DFT results

At the r2SCAN level, TaMnP (space group Pnma) shows a magnetic moment per atom of 0.00 μB per atom. At the r²SCAN+rVV10 level, C10H9CuN3O6PV (space group P-1) shows a magnetic moment per atom of 0.03 μB per atom. According to r²SCAN+U, CsHg2Np3Cl12 (space group C2/m) has a magnetic moment per atom of 0.56 μB per atom. According to r2SCAN, MnFe2 (space group I4/mmm) has a magnetic moment per atom of 0.00 μB per atom. At the r2SCAN level, CuTi2S4 (space group C2/m) shows a magnetic moment per atom of 0.00 μB per atom. According to r2SCAN, Hf3Mn2Ir (space group P4/mmm) has a magnetic moment per atom of 0.11 μB per atom. At the r2SCAN level, LiEu2RhN2 (space group Pmmm) shows a magnetic moment per atom of 2.25 μB per atom. According to r2SCAN, NaCr5S8 (space group Cm) has a magnetic moment per atom of 0.00 μB per atom. According to r2SCAN, Ti2CoNi (space group P4/mmm) has a magnetic moment per atom of 0.00 μB per atom. According to r2SCAN, Mn2PdS4 (space group C2/m) has a magnetic moment per atom of 0.00 μB per atom. According to r2SCAN, Pa6NpN12 (space group R-3) has a magnetic moment per atom of 0.00 μB per atom. According to r²SCAN+rVV10, C12H12Br2CuN2 (space group C2/c) has a magnetic moment per atom of 0.03 μB per atom. At the r²SCAN+rVV10 level, FrUSe3 (space group Pm-3m) shows a magnetic moment per atom of 0.00 μB per atom. At the r²SCAN+U+rVV10 level, Rb3Mo2Br9 (space group P63/mmc) shows a magnetic moment per atom of 0.00 μB per atom. At the r2SCAN level, Mg3Mn2Ga (space group Fd-3m) shows a magnetic moment per atom of 0.00 μB per atom. According to r²SCAN+U+rVV10, VIBr (space group P2_1/m) has a magnetic moment per atom of 0.00 μB per atom.